Simulation summary

When an O atom (bonded to 1 Ga and 3 Zn; 3.01 Å from the defect) at interstitial H (charge -1; as H on metal; nearest metals In at 1.7 Å, Zn at 2.7 Å, Zn at 2.9 Å, Ga at 3.3 Å and Ga at 3.8 Å) in amorphous mixed oxide of indium, gallium and zinc in the atomic proportions 2:3:1 is calculated with r2SCAN (remark: such values missed their lab check; a learned potential made the glass; usually not the lowest form at this charge; includes a lasting rearrangement of the glass), the electric quadrupole coupling constant C_Q of the O-17 nucleus is 3.13 MHz and the EFG asymmetry parameter η is 0.49. When an ordered monolayer of the thiol C18H38S (R-SH → RS* + ½ H2, R = octadecyl) on clean TiC(100) surface is calculated with r2SCAN+rVV10 on rev-vdW-DF2 geometries (remark: not checked against measurements; a small difference, which magnifies errors), the reaction energy ΔEr per molecule inserted into the monolayer (from 3.57 to 4.29 molecules/nm², negative if downhill) is -1.0 eV and the reaction energy ΔEr per molecule inserted into the monolayer (from 4.29 to 5.36 molecules/nm², negative if downhill) is -1.6 eV. When the band of the antisymmetric Si-O stretch of O bonded to two Si and Y (one mode per cell) at the reacting site after the step Y-O-H* + HfCl4 → Y-O-HfCl3* + HCl (earlier: YCp3 binds at O-H and loses Cp as CpH, then H2O replaces the grafted group's Cp with OH, releasing CpH (twice)) on alpha-cristobalite SiO₂ (101) surface carrying 4.9 × 10¹⁴ single silanols/cm² (A_cell = 1.6 nm²) is calculated with rev-vdW-DF2 (remark: such values missed their lab check in r2SCAN+rVV10; one OH had gained or lost an atom beforehand, which the equation doesn't show; the product may have lower forms), the harmonic normal-mode frequency is 1007 1/cm. When the reactant complex of the gas-phase ligand exchange Sn(N(CH3)2)4 + Al(CH3)3 → Sn(N(CH3)2)3(CH3) + Al(N(CH3)2)(CH3)2 (singlet) is calculated with r2SCAN-D4//ωB97X-D3(BJ) (remark: not checked against measurements), the enthalpy change from the free reactants at 298 K is -109.5 kJ/mol. We ran TASK on r2SCAN+rVV10 geometries on γ-InSe (R3m) with Zn on 3.12% of the In sites (5.3×10²⁰ cm⁻³) (bulk layered crystal, periodic array of neutral dopants, site beside 3 Se and 1 In (in its layer's lower half, along z), at the undoped r2SCAN+rVV10 lattice, site symmetry 3m, no spin-orbit coupling) (remark: the same calculation in HSE06 missed its lab check; another form is close in energy, and other methods may prefer it) and found that its calculated doped-minus-undoped band gap difference using the host-like band edges is -0.046 eV. When Mo(N(CH3)2)3 adsorbed on Mo(321) precovered with 13.2 O per nm² (1.67 nm² cell) is calculated with rev-vdW-DF2 (remark: the layer has a lower arrangement that the search missed), the Bader net charge Q_ads is 0.97 e, the change in work function due to adsorption is -2.00 eV and the wavenumber of the stiffest harmonic adsorbate mode is 3083 1/cm. We ran ωB97M-V//r2SCAN+rVV10 on the reaction Al* + 3 F* + 2 CH4(g) → Al vacancy + AlF(CH3)2(g) + 2 HF(g) at a top Al atom (originally bonded to 6 F) on 6-coordinate surface site on α-AlF₃(01-12) (A = 1.92 nm² per surface cell) (remark: r2SCAN+rVV10 missed its lab check on which materials etch) and found that its ΔE_rxn per atom removed (overall reaction) is 9.19 eV. When Ag on Hf's site in HfZrO4 in Pc (polar orthorhombic phase, Hf and Zr in alternate (001) planes, charge -2, spin 1/2, about C1 symmetry, nucleus: Hf with 7 O at 2.05 to 2.26 Å, 3.7 Å from the atom with the most spin) is calculated with HSE06, the spin-up minus spin-down electron count in the atom's Voronoi cell is 0.001 electrons and the d-orbital spin population in the atom's PAW sphere is 0.001 electrons.